| formula | space group | case | functional | remark | result |
|---|---|---|---|---|---|
| tetragonal NbTiCrN3 | I4mm | - | SevenNet-0 (machine-learned potential) | not the ground state | single-crystal elastic constant C44 47.94 GPa; ν_VRH 0.362; polycrystalline longitudinal sound velocity 7.803 km/s; v_t (polycrystal) 3.631 km/s; θ_D^el 566.1 K |
| C6H10O6 | C2 | - | TASK | doubtful | directionally averaged hole effective mass (harmonic mean) 3.882 mₑ |
| SiSe2 | Fd-3m | - | TASK | - | electronic density of states near the Fermi level (within about 0.2 eV) 0.671 states/eV per atom |
| cubic VKCl6 | F-43m | - | PBEsol | doubtful | low-frequency dielectric constant 10.2 |
| orthorhombic TaLu2YO7 | Cmcm | keeping the LaLu2TaO7 lattice | PBEsol | - | directionally averaged hole effective mass (harmonic mean) 1.561 mₑ |
| triclinic CdAgCuGeSe2Te2 | P1 | under uniaxial strain of +1% in the [010] direction | r2SCAN | - | average volume per atom 27.4 A^3/atom |
| rhombohedral ordered SnS0.2Te0.8 | R-3m | - | MACE-MPA-0 (machine-learned potential) | - | average volume per atom 31.1 A^3/atom |
| tetragonal RuW2B2 | P4/mbm | - | RPA@PBEsol | doubtful: it includes the strain energy of another functional's geometry | formation energy per atom -0.24 eV per atom |
| monoclinic ordered W0.5Mo0.5S0.5Se1.5 | Pm | - | rev-vdW-DF2 | doubtful | electron band mass 0.66 mₑ |
| tetragonal InCsSe | P4/nmm | - | SCAN | - | median optical transition energy 3.584 eV |
| rhombohedral Li2Cu2Pd | R-3m | keeping the PdCu2Zn2 lattice | r2SCAN+D3(BJ) | - | computed electronic band gap 0.00 eV |
| orthorhombic TaAl2C2 | Immm | - | r2SCAN+SOC | - | average volume per atom 11.8 A^3/atom |